compound, symmetry, theory, remark, result
Pb3EuI8, R-3m, r2SCAN+rVV10, -, field gradient Vzz (Eu) 0.49 ×10²¹ V/m²; field gradient's asymmetry (Eu) 0.00; quadrupole coupling size (Eu) 10.8 MHz; highest NQR line (Eu) 3.23 MHz
MgPd6Cu5, Immm, r2SCAN, -, nearest neighbours (Pd–Cu) 2.57 Å; nearest neighbours (Mg–Pd) 2.63 Å
Ba2PdPuO6, R-3, r2SCAN+U, -, "electrons per atom (filled shells, Ba 5p) 5.9; band centre from the valence band top (filled shells, Ba 5p) -11.75 eV; electrons per atom (filled shells, Pd 4d) 7.9; band centre from the valence band top (filled shells, Pd 4d) -4.18 eV; electrons per atom (filled shells, Pu 6d) 1.6; band centre from the valence band top (filled shells, Pu 6d) -3.82 eV"
C21H15BrOS, P-1, r2SCAN+rVV10, -, nearest neighbours (C–H) 1.08 Å; nearest neighbours (C–O) 1.36 Å; nearest neighbours (C–C) 1.38 Å; nearest neighbours (C–S) 1.74 Å; nearest neighbours (C–Br) 1.90 Å
ZrTa4S8, P6_3/mmc, r2SCAN, -, states at the Fermi level per eV per atom of its element (Zr 4d) 0.70; states at the Fermi level per eV per atom of its element (Ta 5d) 0.058; states at the Fermi level per eV per atom of its element (S 3p) 0.010
RbK2Br3, P-3m1, r2SCAN+rVV10, -, electron effective mass 0.39 electron masses
ScCrSi, Pnma, r2SCAN, -, Curie Weiss temperature -1370 K
Sc3RuZn8, R3m, r2SCAN, "metallic, and in good metals electrons carry most of the heat", bulk over shear modulus 1.55; longitudinal sound speed 5.30 km/s; transverse sound speed 3.12 km/s; mean sound speed 3.46 km/s; Debye temperature 413 K; minimum lattice thermal conductivity 1.0 W/(m K)
C10H8AgClN2, C2/c, r2SCAN+rVV10, -, "electrons per atom (filled shells, H 1s) 0.7; band centre from the valence band top (filled shells, H 1s) -6.92 eV; electrons per atom (filled shells, Cl 3p) 5.7; band centre from the valence band top (filled shells, Cl 3p) -2.22 eV"
Ba6NSe2I3, C2/m, r2SCAN+rVV10, -, volume 36.2 Å³ per atom
Ba3NpS6, R-3c, r2SCAN+rVV10, -, "electrons per atom (filled shells, Ba 5p) 6.0; band centre from the valence band top (filled shells, Ba 5p) -11.98 eV; electrons per atom (filled shells, Np 6d) 2.9; electrons per atom (filled shells, Np 5f) 3.9; band centre from the valence band top (filled shells, Np 5f) -1.17 eV; electrons per atom (filled shells, S 3p) 4.8"
Hf4ZrN6, Cmcm, HSE06, -, calculated band gap 0.00 eV
Li2IrPtCd2In2, P-4m2, r2SCAN, -, states at Fermi level with spin-orbit coupling 0.33 per eV per atom
Ag2ZrTi2S6, P-31m, r2SCAN, -, nearest neighbours (Ti–S) 2.50 Å; nearest neighbours (Zr–S) 2.55 Å; nearest neighbours (Ag–S) 2.72 Å
MnGaNbO6, P4_2nm, r2SCAN + spin-orbit coupling, -, magnetic anisotropy constant -0.10 MJ/m³; magnetic anisotropy energy -0.059 meV per magnetic atom
MgZrCoRh, F-43m, r2SCAN, "metallic, and in good metals electrons carry most of the heat", bulk over shear modulus 2.19; longitudinal sound speed 5.34 km/s; transverse sound speed 2.85 km/s; mean sound speed 3.18 km/s; Debye temperature 379 K; minimum lattice thermal conductivity 0.98 W/(m K)